1. PdPb2 (space group I4/mcm), under 1 GPa: GGA-PBE calculated band-gap energy 0.00 eV; vs lab value: PdPb2 (C16, I4/mcm) at ambient pressure: band gap = 0 eV (a metal, no gap)
2. TaPtAl2 (space group I4/mmm): r²SCAN cell volume per atom 15.6 Å^3/atom
3. Al5P2As2Sb (space group R3m): GFN1-xTB (tight binding) cell volume per atom 22.1 Å^3/atom
4. Ba2MgB6O12 (space group R-3), at 1.5 GPa: HSE06@PBE calculated direct gap Eg,dir 7.442 eV